Simulation summary

formula  space group  case  theory  remark  Seebeck coefficient (1e+18 cm⁻³ doping, 600 K) [μV/K]  Seebeck coefficient (1e+19 cm⁻³ doping, 600 K) [μV/K]  Seebeck coefficient (1e+20 cm⁻³ doping, 600 K) [μV/K]  Seebeck coefficient (1e+21 cm⁻³ doping, 600 K) [μV/K]
antimony(III) selenide  C2/m  p-type carriers  r2SCAN + SOC  The undoped crystal's own electrons and holes change the coefficient by 10 μV/K or more up to 10¹⁸ per cm³ at 600 K and up to 10¹⁹ at 900 K, and the second set's often at heavier doping and lower temperature too. Those values, of which some even have their sign reversed, hang on the gap, and on giving electrons and holes the same relaxation time. r2SCAN usually makes a gap too narrow. HSE06 gives these bands a gap of 0.75 eV  458  441  259  114